Within the relaxation of a second structure type (r2SCAN+rVV10), chalcopyrite ZnSnP2 in I-42d is found to have a DFT energy gap shift ΔE_g (initial phase → α-NaFeO2-type polymorph) of -1.28 eV and a volume change on transformation to the α-NaFeO2-type structure of -17.9 %.
Within the relaxation of a second structure type (r2SCAN), CdZnTe2 in I-42d is found to have a DFT energy gap shift ΔE_g (initial phase → α-NaFeO2-type polymorph) of -1.42 eV and a volume change on transformation to the α-NaFeO2-type structure of -18.6 %.
Within the relaxation of a second structure type (r2SCAN), SnCdP2 chalcopyrite is found to have a DFT energy gap shift ΔE_g (initial phase → α-NaFeO2-type polymorph) of -0.78 eV and a volume change on transformation to the α-NaFeO2-type structure of -19.3 %.
Within the relaxation of a second structure type (r2SCAN), Zn2PBr in #122 is found to have a DFT energy gap shift ΔE_g (initial phase → α-NaFeO2-type polymorph) of -2.33 eV and a volume change on transformation to the α-NaFeO2-type structure of -17.8 %.
Within the relaxation of a second structure type (r2SCAN+rVV10), GaKTe2 in #122 is found to have a DFT energy gap shift ΔE_g (initial phase → α-NaFeO2-type polymorph) of -1.76 eV and a volume change on transformation to the α-NaFeO2-type structure of -13.1 %.